Computed values

1. Mg3Pt12Sc (P4/mmm), neutral magnesium-on-platinum antisite defect (Mg_{Pt}) (site 3 of 5), 32 atoms per supercell: HLE17 density of states within about 0.4 eV of the Fermi level 0.678 states/eV per atom
2. Au4InSi3Sr2 (P-4m2), platinum-on-gold substitution (Pt_{Au}) (site 1 of 3), x_Pt = 12.5%: PBEsol density of states within about 0.4 eV of the Fermi level 0.393 states/eV per atom
3. Al4Cu2Rh (Cmmm), silver-on-copper substitution (Ag_{Cu}), 1 of 8 replaced: r2SCAN density of states within about 0.4 eV of the Fermi level 0.218 states/eV per atom
4. Au3Sb2 (R-3m), gallium-on-antimony substitution (Ga_{Sb}), 1 of 14 replaced: PBEsol density of states within about 0.4 eV of the Fermi level 0.428 states/eV per atom
5. Al8Co3Pt2Rh (Cm): HSE06 density of states within about 0.4 eV of the Fermi level 0.280 states/eV per atom, energy of mixing from Co2PtAl4 and Rh2PtAl4 in the R-3m structure 4.994 meV/atom
6. Mo4P6TaW (P1): HSEsol density of states within about 0.4 eV of the Fermi level 0.371 states/eV per atom
7. AlCN2Ti4 (P63/mmc), lead-on-aluminum substitution (Pb_{Al}), x_Pb = 25%: PBEsol density of states within about 0.4 eV of the Fermi level 0.414 states/eV per atom
8. La6O12Ta (R-3): r2SCAN density of states within about 0.4 eV of the Fermi level 0.870 states/eV per atom
9. Co5TaTi6 (Immm), neutral titanium vacancy (V_{Ti}) (next to 7 Co, 1 Ta and 6 Ti), 24 atoms per supercell: SOGGA density of states within about 0.4 eV of the Fermi level 1.041 states/eV per atom, spin polarisation near the Fermi level 2.97 %, largest spin moment on one atom 0.370 μB
10. Y6As5S (C2/m): HSE06 density of states within about 0.4 eV of the Fermi level 0.142 states/eV per atom
11. TiNb2Co4Ge4 (Imm2): r2SCAN density of states within about 0.4 eV of the Fermi level 0.631 states/eV per atom, energy of mixing from Ti3Co4Ge4 and Nb3Co4Ge4 in the Immm structure -7.629 meV/atom
12. MoN6W5 (P3m1), neutral nitrogen vacancy (V_{N}) (site 3 of 6), 48 atoms per supercell: r2SCAN+SOC density of states within about 0.4 eV of the Fermi level 0.634 states/eV per atom